Computed values

[RPBE on r²SCAN geometries] AuAl2 (space group Fm-3m), Ni migration by the vacancy mechanism, on Al's site, paired with a vacancy of Al (remark: not checked against measurements): Eb(solute–vacancy), with Eb > 0 for attraction = 0.33 eV
[RPBE ΔSCF on r²SCAN+rVV10 geometries] clean (110) surface of tungsten, Ti atom (bonded to 4 N) of intact adsorbed Ti(NMe2)4, coverage 0.88 per nm² (remark: its lab check passed, but had no case like this; its calibration, in a metal, may not carry over; at best metastable, as a reacted form is lower; less sure for a transition metal in a compound): Ti 2p3/2 binding energy (referenced to the Fermi level, calibrated to one measured line) = 454.73 eV
[optB88-vdW//rev-vdW-DF2] MoO2F2* dissociation to MoO2F* + F* on B/Mo(110) with 23.2 B atoms/nm², 1.12 nm² cell (remark: the same calculation in rev-vdW-DF2 missed its lab check on clean surfaces' barriers; the barrier may be far too high, as the path may not begin at the reactant's lowest pose; the barrier may be far too high, as the top wasn't joined to the reactant; no saddle, as the path falls straight to the products): ΔE_max of the proposed path vs. adsorbed reactant = 0.35 eV, peak energy of the proposed reaction pathway with respect to the gaseous reactant = -1.55 eV
[GGA-PBEsol] hydroxylated monoclinic ZrO2(-111), with 4.5 bridging OH per nm², band of the Zr-O stretch of O bonded to Hf and Zr (mixed with the antisymmetric Zr-O stretch of O bonded to Hf and three Zr; one mode per cell) at the reacting site before the step O-HfCl3* + H2O → O-HfCl2(OH)* + HCl (earlier: HfCl4 binds at O-H and loses Cl as HCl), 1.3 nm² cell (remark: not checked against measurements; less sure, as it couples to atoms that were held): IR band intensity per simulation cell (electric field along the surface normal) = 23 km/mol
[r²SCAN] Si (space group Fd-3m), interstitial H at the Frank partial of vacancy type, Burgers vector 1/3⟨111⟩, line along ⟨110⟩, fault plane (111), core structure: 5/7 ring, with every atom fourfold, one defect per 15.4 Å of line: nearest-neighbour distance of H in the bulk, charge state +1 = 1.59 angstrom, Löwdin partial charge of H in the bulk for the +1 charge state = -0.11 e
[r²SCAN] sinoite (disilicon dinitride oxide), interstitial Pd diffusion, path: the lowest for long-range travel along one line, charge +1 (remark: a rival form or path lies close; the supercell may bias an open shell's anisotropy; not checked against measurements): migration energy Em at ΔV/V0 = -1.5% (hydrostatic) = 0.402 eV, migration energy Em at ΔV/V0 = +1.5% (hydrostatic) = 0.265 eV, Em at -2% biaxial (001) in-plane strain = 0.525 eV, Em at +2% biaxial (001) in-plane strain = 0.200 eV, diffusion barrier under uniaxial [100] loading, strain -1% = 0.334 eV, diffusion barrier under uniaxial [100] loading, strain +1% = 0.327 eV
[ωB97X-D3(BJ)] transition state of the gas-phase protolysis Ru(C2H5)Cp(CO)2 + HBr → Ru(C2H5)Br(CO)2 + CpH, singlet path: r_Ru–C (breaking bond) = 2.27 angstrom, Mayer bond order of the scissile ruthenium–carbon bond = 1.53, r_H–Br (breaking bond) = 2.05 angstrom, Mayer bond order of the scissile hydrogen–bromine bond = 0.31, forming Ru–Br bond length = 3.48 angstrom, Mayer bond order of the forming Ru-Br bond = 0.15
[r²SCAN] an extra B atom in amorphous Al60Ti40, in one cell, at the highest saddle of the easiest endless path, with nearby atoms Al 2.01, Ti 2.05, Ti 2.17, Al 2.25, Ti 2.31 Å away (remark: a learned potential made the glass; no mode is imaginary here, as the unstable one also moves the host): B vibrational frequency (frozen host, lowest of three modes) = 190 cm-1, ν2 of B (fixed host, ν1 ≤ ν2 ≤ ν3) = 492 cm-1, B vibrational frequency (frozen host, highest of three modes) = 755 cm-1
[transition-state theory on r²SCAN+rVV10] H-Ge(111) surface with each top Ge atom singly terminated, etch step (*Ge)2Ge(OH)2 + H2O(g) → (*Ge)Ge(OH)3 + *GeH (H2O breaking the Ge-Ge back bond; once the site has reacted with 1 H2O), 1.25 nm² cell (remark: this method missed its lab check on barriers): log10(r/s⁻¹) for barrier crossing per vacant site from the gas at 1 Torr and 25 °C = -14.8, log10(r/s⁻¹) for barrier crossing per vacant site from the gas at 1 Torr and 250 °C = -7.6, log10(r/s⁻¹) for barrier crossing per vacant site from the gas at 1 Torr and 600 °C = -3.6, log base 10 of the per-second reaction rate constant of the adsorbed species at 25 °C = -11.4, log base 10 of the per-second reaction rate constant of the adsorbed species at 250 °C = -1.2, log base 10 of the per-second reaction rate constant of the adsorbed species at 600 °C = 4.3
[RPBE//rev-vdW-DF2] TaF adsorbed on the Si-terminated (10-12) face of TaSi2 after preadsorption of 2.6 SiCl species per nm², 1.53 nm² cell (remark: the same calculation in rev-vdW-DF2 missed its lab check on clean surfaces): formation energy (reference species: Ta(s), HF(g), H2(g)) = -2.04 eV, ΔE_ads relative to the clean surface (positive = weaker adsorption) = -0.38 eV
[HSE] A-lanthanum(III) oxide, complex of an Y-for-La substitution and an Y-for-La substitution, charge +1, spin 1/2, about Cs symmetry, nucleus: La with 7 O at 2.31 to 3.07 Å, 3.07 Å from the atom with the most spin, mean of 2 alike: Voronoi atomic spin population ρ = 0.001 electrons, integrated p spin density inside the atomic PAW sphere = 0.001 electrons, Nd↑ − Nd↓ in the atom's PAW sphere = -0.001 electrons
[r²SCAN on HSE06 geometries] wurtzite GaN (space group P63mc), Sc on Ga's site next to a vacancy of Ga, charge -2, spin 1/2, about C1 symmetry, nucleus: Ga with 4 N at 1.95 Å, 3.49 Å from the atom with the most spin (remark: the isotropic part lacks core polarization; in a test radical the isotropic part was over 25% off the all-electron value): gallium-69 contact hyperfine constant = -8.88 MHz, axial hyperfine coupling constant b of ⁶⁹Ga (with A∥ = a + 2b) = 0.49 MHz
[HSE] h-boron nitride (space group P63/mmc, No. 194), complex of a B antisite on the N site and a H interstitial defect, at the measured lattice, charge 0, spin 1/2, about Cs symmetry, nucleus: N with 3 B at 1.43 to 1.46 Å, 2.55 Å from the atom with the most spin, mean of 2 alike: ¹⁴N Fermi contact hyperfine constant = 3.70 MHz, nitrogen-14 anisotropic hyperfine parameter (A∥ − a)/2 = 1.38 MHz, ¹⁴N NQCC = -0.50 MHz, nuclear quadrupole coupling asymmetry η = 0.67, Voronoi atomic spin population ρ = 0.022 electrons, spin-up minus spin-down s occupation in the atom's PAW sphere = 0.002 electrons
[CCSD(T)//ωB97X-D3(BJ)] reaction of Ta(OH)2Br3 with H2O to form Ta(OH)3Br2 and HBr in the gas phase (remark: the same calculation in ωB97M-V missed its lab check on transition metals' reaction enthalpies): ΔH_rxn at 298 K = 0.8 kJ mol⁻¹
[ωB97M-V//r²SCAN+rVV10 with a CCSD(T) cluster correction] α-quartz SiO2(0001) with 9.7 geminal OH groups per nm², etch step (*O)SiF3 + HF(g) + NH3(g) → *OH + NH3(g) + SiF4(g) (HF breaking the last Si-O back bond, with NH3 as the proton's relay; once the site has reacted with 1 HF), 1.44 nm² cell (remark: not checked against measurements): reaction energy from the separated reactants to the separated products = -0.23 eV, reaction energy before product desorption, relative to the separated reactants = -1.26 eV, desorption energy of the two gaseous products together = 1.03 eV
[r²SCAN+rVV10] (111) surface of iridium with 25% of its fcc hollows occupied by oxygen in a 2×2 superstructure, surface Ir atom (bonded to 9 Ir, and to I of the adsorbate; 1.2 Å below the adsorbate-free surface's top heavy atom; one of 3 alike) beside intact adsorbed TiI4, coverage 0.98 per nm² (remark: at best metastable, as a reacted form is lower; a bond of the surface opens): min. Ir-Ir bond distance = 2.67 angstrom, d_max(Ir–Ir) = 2.78 angstrom, bond length between surface Ir and adsorbate I = 2.76 angstrom